Simulation summary

At the TPSS level, YAg₂Al₃ (P6/mmm, no. 191) shows a DOS near EF (about ±0.2 eV) of 0.260 states/eV per atom.

At the r2SCAN meta-GGA level, wurtzite CdO (P6₃mc, no. 186) (uniaxial strain ∥ [11̄00]: -1%) shows a strain energy of 0.272 meV atom⁻¹ and a σ (uniaxial, tension positive) of -0.419 GPa.

According to PBEsol+D3(BJ)-ATM, BaSr₂CaTe₄ (Cmmm, no. 65) has a longitudinal acoustic velocity (polycrystalline average) of 3.688 km/s, a speed of sound (shear waves, polycrystal) of 2.110 km/s and a Debye temperature from elastic wave velocities of 214.2 K.

According to r2SCAN+rVV10, Ti4N (Cmmm) has a formation energy from the elements of -0.88 eV/atom.

At the HSE06 hybrid DFT level, δ′-Ti₂N (I4₁/amd, no. 141) ((100) in-plane biaxial strain of -3%) shows a DOS near EF (about ±0.2 eV) of 0.315 states/eV per atom, a strain energy of 31.20 meV atom⁻¹ and a half-trace of the in-plane stress tensor (compression negative) of -13.56 GPa.

According to DFT (PBEsol), TaTiMo₂Si₄ (Pm, no. 6) has a DOS near EF (about ±0.2 eV) of 0.505 states/eV per atom, an isotropic shear modulus μ (Hill approximation) of 109.4 GPa, an isotropic Young's modulus in the Voigt–Reuss–Hill (VRH) scheme of 278.4 GPa, a Voigt-Reuss-Hill Poisson ratio ν_VRH of 0.272, a longitudinal acoustic velocity (polycrystalline average) of 6.731 km/s and a speed of sound (shear waves, polycrystal) of 3.764 km/s.

According to DFT (PBEsol), Sc2O2Se (P-3m1) has a lowest zone-center optical phonon frequency (negative if imaginary) of 149.8 cm-1.

At the DFT-LDA level, MgCd₃SeS₃ (Amm2, no. 38) shows an atomic volume of 24.1 Å^3/atom.